Calculated properties

Sc2Cd2InGaC4 (space group I-42m, #121) by PBE (remark: doubtful: the cell and its end members may not have kept one structure) → excess enthalpy over a mechanical mixture of P-4m2 ScCdInC2 and P-4m2 ScCdGaC2 -2.703 meV atom⁻¹